Calculated properties

gaseous TiMe2 / PBE0-D3(BJ) / relative energy of the broken-symmetry singlet (triplet = 0): 34.3 kJ/mol
gaseous TiH2 / ωB97M(2)//PBE0-D3(BJ) / relative energy of the broken-symmetry singlet (triplet = 0): 37.0 kJ/mol
gaseous NiF2 / ωB97M(2)//PBE0-D3(BJ) / relative energy of the broken-symmetry singlet (triplet = 0): 61.1 kJ/mol
gaseous IrCl / PBE0-D3(BJ) (remark: spin-orbit coupling is treated only roughly) / relative energy of the broken-symmetry singlet (triplet = 0): 31.5 kJ/mol